First-principles data

Ag2 Ba2 Se3 [C2/m] by r²SCAN+D3(BJ)-ATM -> hole effective mass m_h* harmonically averaged over directions 0.522 m_e
C4 Cd3 N8 Sr1 [R-3m] by WC (remark: doubtful) -> hole effective mass m_h* harmonically averaged over directions 0.803 m_e
Al1 In1 Mg1 S4 [P222] by TM -> hole effective mass m_h* harmonically averaged over directions 1.275 m_e, enthalpy of mixing ΔH_mix from the P-42m end members MgIn2S4 and MgAl2S4 -4.852 meV/atom
ordered Mg0.2Hg0.2Zn0.6Se [R3m] by r²SCAN -> hole effective mass m_h* harmonically averaged over directions 0.332 m_e
LiLuTe2 [R-3m] by LDA (VWN) -> hole effective mass m_h* harmonically averaged over directions 0.304 m_e
Na2CdSnO4 [I-4] by PBEsol -> hole effective mass m_h* harmonically averaged over directions 1.493 m_e
Mg2InNbO6 [R3] by LDA -> hole effective mass m_h* harmonically averaged over directions 1.775 m_e
Ca1 Ge1 S2 [Pm] by PBEsol (remark: doubtful) -> hole effective mass m_h* harmonically averaged over directions 0.214 m_e
Lu1 Rb1 Te2 [R-3m] by r²SCAN -> hole effective mass m_h* harmonically averaged over directions 0.337 m_e
LaScO2S [P4mm] by TASK -> hole effective mass m_h* harmonically averaged over directions 0.960 m_e
C4 Si3 Ti1 [P3m1] by GFN1-xTB (tight binding) -> hole effective mass m_h* harmonically averaged over directions 1.247 m_e, G_VRH 91.35 GPa, E_Hill 236.1 GPa, elastic stiffness constant C11 359.2 GPa, elastic stiffness constant C12 130.7 GPa
SbInF6 [R-3] by EV93 (remark: doubtful) -> hole effective mass m_h* harmonically averaged over directions 1.690 m_e
cadmium gallate (CdGa2O4) [P-42m] by LDA (remark: doubtful) -> hole effective mass m_h* harmonically averaged over directions 0.708 m_e
ordered Cs1.5K0.5Se [P-4m2] by r²SCAN-L -> hole effective mass m_h* harmonically averaged over directions 2.237 m_e
ordered Mg0.5Cd0.5SiP2 [I-4] by WC -> hole effective mass m_h* harmonically averaged over directions 0.349 m_e
LaTlOSe2 [Aem2] by r²SCAN -> hole effective mass m_h* harmonically averaged over directions 0.629 m_e